Relaxed structures from a DFT study of VN (Fm-3m); in shear on (110) along [1-10]

They can include metastable forms, forms that only their symmetry keeps from distorting, and reference structures, such as a clean host or a free molecule. Many lattices were held, and may come from another functional.

The crystal (VN), relaxed in r2SCAN with its shear strain held at 1.4% and its other strains free:
{"group": "Fmmm", "cell": {"a": 4.071, "b": 4.099, "c": 4.129}, "sites": [["N", "4b", 0, 0, 0.5], ["V", "4a", 0, 0, 0]]}

The crystal (VN), relaxed in r2SCAN with its shear strain held at 3.5% and its other strains free:
{"group": "C2/m", "cell": {"a": 4.033, "b": 4.098, "c": 2.9, "beta": 133.94}, "sites": [["N", "2b", 0, 0.5, 0], ["V", "2a", 0, 0, 0]]}

The crystal (VN), relaxed in r2SCAN with its shear strain held at 7% and its other strains free:
{"group": "C2/m", "cell": {"a": 3.978, "b": 4.092, "c": 2.904, "beta": 132.77}, "sites": [["N", "2b", 0, 0.5, 0], ["V", "2a", 0, 0, 0]]}

The crystal (VN), relaxed in r2SCAN with its shear strain held at 10.5% and its other strains free:
{"group": "C2/m", "cell": {"a": 3.935, "b": 4.083, "c": 2.911, "beta": 131.49}, "sites": [["N", "2b", 0, 0.5, 0], ["V", "2a", 0, 0, 0]]}

The crystal (VN), relaxed in r2SCAN with its shear strain held at 14% and its other strains free:
{"group": "C2/m", "cell": {"a": 3.903, "b": 4.069, "c": 2.92, "beta": 130.1}, "sites": [["N", "2b", 0, 0.5, 0], ["V", "2a", 0, 0, 0]]}

The crystal (VN), relaxed in r2SCAN with its shear strain held at 17.5% and its other strains free:
{"group": "C2/m", "cell": {"a": 3.879, "b": 4.054, "c": 2.928, "beta": 128.62}, "sites": [["N", "2b", 0, 0.5, 0], ["V", "2a", 0, 0, 0]]}

The crystal (VN), relaxed in r2SCAN with its shear strain held at 24.5% and its other strains free:
{"group": "C2/m", "cell": {"a": 3.857, "b": 4.017, "c": 2.944, "beta": 125.4}, "sites": [["N", "2b", 0, 0.5, 0], ["V", "2a", 0, 0, 0]]}

The crystal (VN), relaxed in r2SCAN with its shear strain held at 28% and its other strains free:
{"group": "C2/m", "cell": {"a": 3.858, "b": 3.994, "c": 2.944, "beta": 123.55}, "sites": [["N", "2b", 0, 0.5, 0], ["V", "2a", 0, 0, 0]]}

The crystal (VN), relaxed in r2SCAN with its shear strain held at 21% and its other strains free:
{"group": "C2/m", "cell": {"a": 3.865, "b": 4.036, "c": 2.937, "beta": 127.05}, "sites": [["N", "2b", 0, 0.5, 0], ["V", "2a", 0, 0, 0]]}

The crystal (VN), relaxed in PBEsol with its shear strain held at 1.4% and its other strains free:
{"group": "C2/m", "cell": {"a": 4.046, "b": 4.073, "c": 2.88, "beta": 134.59}, "sites": [["N", "2b", 0, 0.5, 0], ["V", "2a", 0, 0, 0]]}

The crystal (VN), relaxed in PBEsol with its shear strain held at 3.5% and its other strains free:
{"group": "C2/m", "cell": {"a": 4.008, "b": 4.071, "c": 2.882, "beta": 133.93}, "sites": [["N", "2b", 0, 0.5, 0], ["V", "2a", 0, 0, 0]]}

The crystal (VN), relaxed in PBEsol with its shear strain held at 7% and its other strains free:
{"group": "C2/m", "cell": {"a": 3.954, "b": 4.065, "c": 2.885, "beta": 132.74}, "sites": [["N", "2b", 0, 0.5, 0], ["V", "2a", 0, 0, 0]]}

The crystal (VN), relaxed in PBEsol with its shear strain held at 10.5% and its other strains free:
{"group": "C2/m", "cell": {"a": 3.912, "b": 4.054, "c": 2.891, "beta": 131.42}, "sites": [["N", "2b", 0, 0.5, 0], ["V", "2a", 0, 0, 0]]}

The crystal (VN), relaxed in PBEsol with its shear strain held at 14% and its other strains free:
{"group": "C2/m", "cell": {"a": 3.881, "b": 4.04, "c": 2.898, "beta": 130.0}, "sites": [["N", "2b", 0, 0.5, 0], ["V", "2a", 0, 0, 0]]}

The crystal (VN), relaxed in PBEsol with its shear strain held at 17.5% and its other strains free:
{"group": "C2/m", "cell": {"a": 3.859, "b": 4.025, "c": 2.905, "beta": 128.48}, "sites": [["N", "2b", 0, 0.5, 0], ["V", "2a", 0, 0, 0]]}

The crystal (VN), relaxed in PBEsol with its shear strain held at 24.5% and its other strains free:
{"group": "C2/m", "cell": {"a": 3.838, "b": 3.989, "c": 2.917, "beta": 125.18}, "sites": [["N", "2b", 0, 0.5, 0], ["V", "2a", 0, 0, 0]]}

The crystal (VN), relaxed in PBEsol with its shear strain held at 21% and its other strains free:
{"group": "C2/m", "cell": {"a": 3.845, "b": 4.007, "c": 2.913, "beta": 126.88}, "sites": [["N", "2b", 0, 0.5, 0], ["V", "2a", 0, 0, 0]]}

The crystal (VN), relaxed in RPBE with its shear strain held at 1.4% and its other strains free:
{"group": "Fmmm", "cell": {"a": 4.113, "b": 4.141, "c": 4.171}, "sites": [["N", "4b", 0, 0, 0.5], ["V", "4a", 0, 0, 0]]}

The crystal (VN), relaxed in RPBE with its shear strain held at 3.5% and its other strains free:
{"group": "C2/m", "cell": {"a": 4.075, "b": 4.139, "c": 2.93, "beta": 133.94}, "sites": [["N", "2b", 0, 0.5, 0], ["V", "2a", 0, 0, 0]]}

The crystal (VN), relaxed in RPBE with its shear strain held at 7% and its other strains free:
{"group": "C2/m", "cell": {"a": 4.02, "b": 4.133, "c": 2.935, "beta": 132.78}, "sites": [["N", "2b", 0, 0.5, 0], ["V", "2a", 0, 0, 0]]}

The crystal (VN), relaxed in RPBE with its shear strain held at 10.5% and its other strains free:
{"group": "C2/m", "cell": {"a": 3.978, "b": 4.121, "c": 2.944, "beta": 131.51}, "sites": [["N", "2b", 0, 0.5, 0], ["V", "2a", 0, 0, 0]]}

The crystal (VN), relaxed in RPBE with its shear strain held at 14% and its other strains free:
{"group": "C2/m", "cell": {"a": 3.947, "b": 4.105, "c": 2.955, "beta": 130.16}, "sites": [["N", "2b", 0, 0.5, 0], ["V", "2a", 0, 0, 0]]}

The crystal (VN), relaxed in RPBE with its shear strain held at 17.5% and its other strains free:
{"group": "C2/m", "cell": {"a": 3.925, "b": 4.088, "c": 2.969, "beta": 128.75}, "sites": [["N", "2b", 0, 0.5, 0], ["V", "2a", 0, 0, 0]]}

The crystal (VN), relaxed in RPBE with its shear strain held at 24.5% and its other strains free:
{"group": "C2/m", "cell": {"a": 3.902, "b": 4.05, "c": 2.997, "beta": 125.75}, "sites": [["N", "2b", 0, 0.5, 0], ["V", "2a", 0, 0, 0]]}

The crystal (VN), relaxed in RPBE with its shear strain held at 21% and its other strains free:
{"group": "C2/m", "cell": {"a": 3.91, "b": 4.069, "c": 2.983, "beta": 127.28}, "sites": [["N", "2b", 0, 0.5, 0], ["V", "2a", 0, 0, 0]]}
